First-principles data

InGaS₃ (space group Cmc2₁) / r2SCAN+rVV10 and r2SCAN (remark: signs depend on the cell's orientation) / piezoelectric stress coefficient (e15) 0.12 C/m² / piezoelectric stress coefficient (e24) 0.05 C/m² / piezoelectric stress coefficient (e31) -0.04 C/m² / piezoelectric stress coefficient (e32) 0.03 C/m² / piezoelectric stress coefficient (e33) -0.24 C/m²
Sr₂P₆O₁₇ (space group P2₁) / r²SCAN (remark: signs depend on the cell's orientation) / piezoelectric stress coefficient (e34) 0.02 C/m² / piezoelectric stress coefficient (e36) -0.06 C/m²
AgInSnSe₄ (space group I4̄) / r2SCAN+rVV10 and r2SCAN (remark: signs depend on the cell's orientation) / piezoelectric stress coefficient (e14) 0.20 C/m² / piezoelectric stress coefficient (e15) 0.05 C/m² / piezoelectric stress coefficient (e31) 0.04 C/m² / piezoelectric stress coefficient (e36) 0.21 C/m²
SrLaPS (space group R3m) / r2SCAN+rVV10 and r2SCAN (remark: signs depend on the cell's orientation) / piezoelectric stress coefficient (e15) -0.22 C/m² / piezoelectric stress coefficient (e22) 0.16 C/m² / piezoelectric stress coefficient (e31) -0.01 C/m² / piezoelectric stress coefficient (e33) 0.00 C/m²